1. (0001)-oriented wurtzite Al0.67Sc0.33N between shorted (001)-oriented gold electrodes, 8 cation planes, zigzag-chain ordered alloy of the minority cation, fcc Au clamped to the film's in-plane lattice parameter, abrupt single-domain supercell, at the interface facing the tail of P: r2SCAN+rVV10 (remark: not checked against measurements) interfacial Sc–Au contact density (Sc in the film, Au in the electrode) 9.6 per nm², shortest distance from a film scandium atom to an electrode gold atom 2.93 Å, mean contact distance d(Sc_film–Au_electrode) 3.11 Å